Calculated properties

We ran r2SCAN meta-GGA on the recoil ejection of SiCl from the surface of Si(100)-(2×1) surface with all dimers doubly occupied by Cl (one per dimer atom) (kicked group SiCl, all atoms together (3 Si-Si bonds to the surface, Si height 1.94 Å below the highest atom), launched at 50° to the outward surface normal, azimuth random among open directions, cell area 1.18 nm², 0 K) and found that its ⟨d(Si-Si)⟩ to the surface before the kick is 2.38 Å, its intragroup Si-Cl bond length before the kick is 2.06 Å and its net Bader (AIM) charge on the group in the pre-recoil state is -0.06 e.
When the reaction CH3(g) + H* → CH4(g) (abstraction by a radical) at a surface In atom on hydrogen-covered InN(0001) (75% H coverage of the top-layer atoms, lateral cell area 1.30 nm²) is calculated with r2SCAN+rVV10 (remark: this method missed its lab check on barriers; no saddle was found), the E_a from the start of the path is 0.00 eV.